DFT results

Crystal & Space group & Theory & Calculated bandgap energy [eV] & lab value \\
\hline
ThBiTe & P4/nmm & HSE06 with spin-orbit coupling & 0.0 & - \\
B$_{16}$Se$_{15}$S & Cm & DD-RSH-CAM with spin-orbit coupling & 3.0 & - \\
CuCo$_6$Ti$_5$ & P$\bar{3}$m1 & r²SCAN & 0.0 & - \\
La(CN2)F & Cmcm & r²SCAN & 3.1 & - \\
Cu2ZnSnS4 & I-4 & HSE06+D3 & 1.5 & - \\
ZnSr$_2$S$_3$ & Pnma & HSE & 3.4 & - \\
K2BeSe2 & Ibam & HSE & 3.8 & - \\
LiIn2I3 & Pnma & HSE & 2.6 & - \\
Ga$_{15}$InGe$_8$S$_8$ & C2 & r2SCANh & 1.6 & - \\
Mn$_2$GeSe$_4$ olivine & - & r2SCAN+rVV10 & 0.5 & - \\
Rb$_4$SiS$_4$ & P4$_2$/nmc & evGW0 & 5.2 & - \\
InSc$_2$N & P6$_3$/mmc & HSE & 0.0 & - \\
beta-tin & - & HSE & 0.0 & band gap 0 eV (a metal, no gap) \\
Bi$_2$Au$_2$Ba & P2$_1$/m & r2SCAN+rVV10 & 0.0 & - \\
InNaSi$_2$O$_6$ pyroxene & - & HSE & 5.6 & - \\
Li2C2 & Immm & HSE & 4.8 & - \\